intermetallic NiCuSn2 [#164] | SCAN+rVV10 (remark: doubtful: it includes the strain energy of another functional's geometry) | ΔE_f: -0.15 eV/atom
Ca4 Ir4 La1 Y3 Zn4 [#5] | DFT (r2SCAN) | ΔE_f: -0.54 eV/atom
Cd3 Hg4 S1 Te6 [#8] | DFT (r2SCAN) | ΔE_f: -0.35 eV/atom
LaGaTeS [Pm] | DFT (r2SCAN) | ΔE_f: -1.40 eV/atom
MgBeZnTe3 [P3m1] | MACE-MPA-0 (machine-learned potential) | ΔE_f: -0.54 eV/atom
silicon monotelluride [#36] | PET-OMat-S+D3(BJ) (machine-learned potential) (remark: doubtful: it relaxed to a cell whose proportions differ from the given one's by over 8%) | ΔE_f: 0.01 eV/atom
magnesium mercury zinc sulfide (MgHgZn2S4) [#8] | vdW-DF-C09 | ΔE_f: -0.92 eV/atom
intermetallic Pt4Cu3Al [#12] | r²SCAN+SOC (remark: doubtful: it includes the strain energy of another functional's geometry) | ΔE_f: -0.45 eV/atom
intermetallic La3Pt2NiIn3 [#189] | DFT-LDA (remark: doubtful: it includes the strain energy of another functional's geometry) | ΔE_f: -0.83 eV/atom
Co1 Mo4 Nb1 Ta2 W1 [#8] | DFT (PBEsol) | ΔE_f: -0.04 eV/atom
AuSnBi2 [Pmmn] | mBEEF (remark: doubtful: it includes the strain energy of another functional's geometry) | ΔE_f: -0.04 eV/atom
N2 O3 Sc6 [#12] | hybrid DFT (HSE06) | ΔE_f: -2.46 eV/atom